DFT results

formula	symmetry	theory	position of the strongest infrared absorption band [cm⁻¹]	infrared intensity I_IR of the strongest IR-active phonon [km/mol]	IR intensity summed over all modes [km/mol]	highest polar LO phonon frequency [cm⁻¹]
rhombohedral Ag3TiF7	R3m	r2SCAN meta-GGA	485	1501	3463	580